DFT results

formula & system & method & remark & result \\
\hline
coincidence interface of Cu(111) with Ti-terminated TiN(111) & 4:3 surface unit cells, twist angle 30°, in-plane strain in TiN of -2.4% and -2.4% & r2SCAN+rVV10 & the same calculation in r2SCAN missed its lab check; an idealized interface & work of adhesion 4.20 J/m2 \\
MnP-type NiSi(010) / 4 atomic planes of bcc Mo(110) / MnP-type NiSi(010) junction & stack listed bottom to top, 3:13:3 surface unit cells, maximum strain 3.3%, twist between close-packed rows of successive crystals 1° then 1° & DFT (PBEsol) & the same calculation in r2SCAN missed its lab check; an idealized interface; a lower structure may exist & adhesion work at the Mo/top NiSi interface 4.22 J/m2 \\
bcc Mo(110) / FeB-type HfSi(010) junction & stacking from bottom to top, 10:2 coincidence cell, strain ≤ 2.8%, close-packed rows rotated by 4° from one crystal to the next & RPBE & the same calculation in r2SCAN missed its lab check; an idealized interface; a lower structure may exist & work of adhesion between lower molybdenum and upper HfSi 3.13 J/m2 \\
Mo(110) under a methylated silica monolayer that faces it with 2 methyl groups and 2 hydroxyl groups per Si8O12 cell & a model of a low-k dielectric & RPBE+D4 & not checked against measurements; an idealized interface; its dispersion energy is unsure & work of adhesion 0.331 J/m2 \\
hcp Ru(0001) / one sheet of graphene / CsCl-type NiAl(110) junction & listed bottom to top, matched 15:18:8 in surface cells, largest strain 2.6%, twist angles 18° then 19° between close-packed rows of neighbouring layers, using the sheet's zigzag rows & vdW-DF-cx & the same calculation in r2SCAN missed its lab check; an idealized interface; a lower structure may exist & work of adhesion (between the lower Ru and the graphene) 0.79 J/m²; work of adhesion (between the graphene and the upper NiAl) 0.53 J/m² \\
Cu(111) under a methylated silica monolayer that faces it with 4 hydroxyl groups per Si8O12 cell & model low-k dielectric & rev-vdW-DF2 & not checked against measurements; an idealized interface & work of adhesion 0.213 J/m2 \\
CsCl-type RuAl(110) / Si-terminated fluorite NiSi2(111) junction & listed from the bottom up, strained by up to 1.4%, each crystal's close-packed rows turned from the last one's by 9° & r2SCAN meta-GGA & this method missed its lab check; an idealized interface; it has moments that may be an artifact & work of adhesion per unit area for NiSi$_2$ atop RuAl 3.06 J/m2 \\
C40 VSi2(0001) / 7 atomic planes of Ta-terminated rock-salt TaN(111) / C40 VSi2(0001) junction & stack listed bottom to top, 3:7:3 surface unit cells, maximum strain 3.1%, twist between close-packed rows of successive crystals 18° then 18° & r2SCAN meta-GGA & this method missed its lab check; an idealized interface & adhesion work between TaN and the top VSi$_2$ 4.67 J/m2 \\